Computed values

Formula & Space group & Method & Remark & Formation energy [eV per atom] \\
\hline
ScZrGe & P4/nmm & GAM & - & -0.44 \\
Co₃Fe₄ & I4/mmm & GGA-PBEsol & - & -0.02 \\
BiF₂Cl & Cmcm & PET-MAD-S 1.6 (machine-learned potential) & - & -2.13 \\
Rb₄SeTe & R3̄m & r²SCAN & - & -1.23 \\
TlCsTeSe₂ & C2/m & GGA-PBEsol & - & -0.52 \\
W3SeS & Cmcm & r²SCAN+rVV10 & - & 0.04 \\
Ni₈Ru & I4/mmm & PET-OMat-S (machine-learned potential) & - & 0.05 \\
GaAlCo₄Zr₄ & C2/m & BEEF-vdW & doubtful: it includes the strain energy of another functional's geometry & -0.45 \\